First-principles data

Task: estimate the a mean-field microkinetic model on rev-vdW-DF2 (worse than guessing on published processes) result for thermal ALD of CoSi2 on Si-terminated CoSi2(111) from CoCp(CO)2, then SiHCl3, then H2 (doses: 10 Pa for 2 s then 100 Pa for 10 s then 100 Pa for 10 s, with 5 s purges) (remark: this model missed its lab check; growth from the precursor alone may be false; the model has no sink for the precursor's carbon, so any that stays limits growth; saturation is unsure, as dense layers rebuild the surface; self-limited growth, off the film's composition).
Answer: net Co atom uptake per ALD cycle at 400 °C 2.9 atoms/nm² and net Si atom uptake per ALD cycle at 400 °C 2.9 atoms/nm²

Task: estimate the a mean-field microkinetic model on rev-vdW-DF2 (worse than guessing on published processes) result for thermal ALD of CoSi on Co/Si-terminated CoSi(100) from Co(Me-amd)2, then SiH4, then H2 (doses: 10 Pa for 2 s then 100 Pa for 10 s then 100 Pa for 10 s, with 5 s purges, Me-amd: N,N'-dimethylacetamidinate) (remark: this model missed its lab check; growth from the precursor alone may be false; the precursor already loosens a ligand as it lands; the model has no sink for the precursor's carbon, so any that stays limits growth; by-products leave only because the model's crowding weakens their binding; self-limited growth, off the film's composition, with solid Si3N4 favoured; growth that counts as self-limited may still rise with the dose).
Answer: net Co atom uptake per ALD cycle at 100 °C 11 atoms/nm² and net Si atom uptake per ALD cycle at 100 °C 22 atoms/nm²